DFT results

1. CsMnRhAs2 in I-4m2: r²SCAN magnetic moment per atom 0.39 μB per atom
2. Ti$_6$TaRh$_5$ in Immm, no. 71: r²SCAN average QTAIM charge of Ti 1.35 e, average QTAIM charge of Ta -0.55 e, average QTAIM charge of Rh -1.51 e
3. Ba$_2$PuO$_3$ in Cmc2$_1$, no. 36: r²SCAN energy above the ground-state hull 61 meV atom⁻¹, atomisation energy per atom 5.40 eV per atom, density ρ 6.79 g/cm3, formation energy with SOC -2.758 eV per atom
4. Sc$_4$SiSe$_3$ in I4/mmm, no. 139: r²SCAN Drude plasma frequency 4.07 eV, root mean square (RMS) electron velocity on the Fermi surface 5.61 ×10⁵ m/s, resistivity–mean free path product (ρλ) 17.3 ×10⁻¹⁶ Ω m², plasma frequency along the direction where it is lowest 3.07 eV, ω$_p$,max 4.49 eV, ρ$_{0λ}$ along the best axis 14.7 ×10⁻¹⁶ Ω m²
5. CaPd(CO$_3$)$_2$ in R$\bar{3}$, no. 148: r²SCAN C15 -5.4 GPa
6. Ba$_3$GeO$_5$ in P4/ncc, no. 130: r²SCAN occupation n_2p per O atom 5.3, DOS-weighted average of E − E$_{VBM}$ over occupied O 2p states -2.29 eV
7. Li2MgPd4Al in R-3m: r²SCAN aluminum electric field gradient (EFG) asymmetry parameter 0.00, Al quadrupolar coupling constant C$_Q$ (absolute value) 0.990 MHz, highest pure quadrupole resonance frequency of aluminum 0.297 MHz
8. KTl in P63/mmc: r²SCAN density ρ 5.17 g/cm3
9. Ta4Nb2Au3C3 in C2/c: r²SCAN density of states at the Fermi level 0.49 per eV per atom
10. C4H11ClSi in Pna21: r2SCAN+rVV10 occupation n_3p per Si atom 1.9, occupation n_2p per C atom 3.6, DOS-weighted average of E − E$_{VBM}$ over occupied C 2p states -3.09 eV, occupation n_1s per H atom 0.7, DOS-weighted average of E − E$_{VBM}$ over occupied H 1s states -4.93 eV, occupation n_3p per Cl atom 5.2
11. CaRh$_6$Ge$_4$ in P$\bar{6}$m2, no. 187: r²SCAN (remark: metallic, and in good metals electrons carry most of the heat) B/G ratio 2.38, longitudinal sound velocity v$_L$ 5.57 km/s, shear-wave speed c$_s$ 2.89 km/s, Debye sound velocity v$_D$ 3.23 km/s, Θ$_D$ 387 K, κ$_{min}$ 1.0 W/m-K
12. Ba$_2$AcUO$_6$ in P2$_1$/c, no. 14: HSE highest U on-site moment magnitude within atom-centered spheres 0.89 Bohr magnetons
13. RbTl(BH$_4$)$_2$ in R$\bar{3}$m, no. 166: r²SCAN mean Bader basin volume V$_{Bader}$ of Rb 27.8 Å3, mean Bader basin volume V$_{Bader}$ of Tl 32.3 Å3, mean Bader basin volume V$_{Bader}$ of B 4.1 Å3, mean Bader basin volume V$_{Bader}$ of H 11.2 Å3
14. Sc$_2$MgRh$_4$In in R$\bar{3}$m, no. 166: r²SCAN formation energy from the elements -0.89 eV per atom
15. CuZrTiS$_4$ in Imma, no. 74: r²SCAN occupation n_3d per Cu atom 9.7, normalized first moment of the occupied Cu 3d projected density of states about E$_F$ -2.59 eV, occupation n_4d per Zr atom 2.7, occupation n_3d per Ti atom 2.7, normalized first moment of the occupied Ti 3d projected density of states about E$_F$ -3.12 eV, occupation n_3p per S atom 4.7
16. KCd$_2$AcF$_8$ in I$\bar{4}$m2, no. 119: r²SCAN n-type DOS effective mass 0.53 mₑ, effective conduction band density of states (300 K) 9.6e+18 per cm³, energy separation between the two lowest conduction bands 3.10 eV, m$_h$ 5.1 mₑ, hole DOS mass m$_{dh}$ 13 mₑ, 300 K effective density of valence-band states N$_V$ 1.1e+21 per cm³
17. CsKS3 in Cmc21: r2SCAN+rVV10 shifted to the HSE06 gap index of refraction for a-polarized light (589 nm) 2.27, refractive index n along [010] at λ = 589 nm 1.90, refractive index n in the crystallographic c direction at λ = 589 nm 2.03
18. Y$_6$NiRu$_5$ in Cmmm, no. 65: r²SCAN Y–Ru nearest-neighbor distance 2.92 Å, Y–Ni nearest-neighbor distance 2.94 Å
19. K2NaTcO4 in I-4: r²SCAN n-type DOS effective mass 2.1 mₑ, effective conduction band density of states (300 K) 7.8e+19 per cm³, energy separation between the two lowest conduction bands 0.90 eV, m$_h$ 9.3 mₑ, hole DOS mass m$_{dh}$ 10 mₑ, 300 K effective density of valence-band states N$_V$ 8.3e+20 per cm³
20. YCl$_3$·6H$_2$O in P2/c, no. 13: r2SCAN+rVV10 shifted to the HSE06 gap threshold energy for direct absorption of 1 per micrometer 7.19 eV, calculated absorption onset relative to the band gap 0.14 eV, threshold energy for direct absorption of 10 per micrometer 7.61 eV, direct contribution to the absorption coefficient at 589 nm 0.00 per μm, ideal solar conversion efficiency of a 0.5 micron thick PV cell without phonon-assisted absorption 0.0 %
21. Sc2Rh3Au3 in Pmmm: r²SCAN C11 244 GPa, C12 131 GPa, C13 144 GPa, C22 243 GPa, C23 142 GPa, C33 242 GPa
22. Y$_6$PtGe$_2$Se$_3$ in C2/m, no. 12: r2SCAN+rVV10 Ge-site V$_{zz}$ 2.04 ×10²¹ V/m², germanium electric field gradient (EFG) asymmetry parameter 0.31, Ge quadrupolar coupling constant C$_Q$ (absolute value) 9.67 MHz, highest pure quadrupole resonance frequency of germanium 1.60 MHz
23. CaAg$_4$P$_2$ in R$\bar{3}$m, no. 166: HSE calculated band gap E$_g$ 0.00 eV
24. Si(NH3)2F4 in P21/c: r2SCAN+rVV10 shear modulus G 7.8 GPa, modulus of elasticity in tension 20.4 GPa, Poisson ratio 0.31, density ρ 2.06 g/cm3, bulk modulus B 10.1 GPa, universal anisotropy index A^U 14
25. Zn$_4$MnSe$_5$ in Cm, no. 8: r²SCAN effective electron mass in the b direction 0.17 mₑ, m$_e$* at 12° from [101] 0.18 mₑ, m$_e$* at 7° from [10$\bar{1}$] 0.19 mₑ
26. AuSbO$_4$ in Cmmm, no. 65: r2SCAN+rVV10 bulk modulus B 61.5 GPa
27. BaRuPoO$_6$ in P312, no. 149: r2SCAN shifted to the HSE06 gap threshold energy for direct absorption of 10 per micrometer 1.61 eV, ideal solar conversion efficiency of a 0.5 micron thick PV cell without phonon-assisted absorption 29.5 %
28. KCaSmBr6 in P-31c: r2SCAN+rVV10 n-type DOS effective mass 7.9 mₑ, effective conduction band density of states (300 K) 5.5e+20 per cm³, energy separation between the two lowest conduction bands 0.00 eV, m$_h$ 3.0 mₑ, hole DOS mass m$_{dh}$ 7.1 mₑ, 300 K effective density of valence-band states N$_V$ 4.8e+20 per cm³
29. MgRu$_2$Sb in Fm$\bar{3}$m, no. 225: r²SCAN 4d-projected local density of states at the Fermi level per eV per ruthenium atom 0.53, 5s-projected local density of states at the Fermi level per eV per antimony atom 0.016, 5p-projected local density of states at the Fermi level per eV per antimony atom 0.13
30. TbCuAs$_2$ in P4/nmm, no. 129: r²SCAN L* (CIELAB colour) 72, color coordinate a* 5, b* coordinate in CIELAB colour space 4, chroma (C*$_{ab}$) 7
31. C$_{18}$H$_{20}$CuN$_6$O$_{14}$ in P$\bar{1}$, no. 2: r2SCAN+rVV10 energy above the ground-state hull 399 meV atom⁻¹, atomisation energy per atom 4.71 eV per atom, density ρ 1.86 g/cm3
32. SrPt$_2$Ge$_2$ in I4/mmm, no. 139: r²SCAN mean Bader basin volume V$_{Bader}$ of Sr 17.8 Å3, mean Bader basin volume V$_{Bader}$ of Pt 23.8 Å3, mean Bader basin volume V$_{Bader}$ of Ge 17.0 Å3